According to PBEsol+D3(BJ)-ATM, a neutral Sb_Br center in Ca3SbBr3 in Pm-3m, no. 221 (28-atom supercell, referenced to the pure elements) (remark: doubtful: it includes the strain energy of another functional's geometry) has a defect formation energy of 4.47 eV.
According to r²SCAN, a neutral O vacancy in OsTlO3 in R-3 (40-atom cell, from the pure elements) (remark: doubtful) has a defect formation energy of 2.34 eV.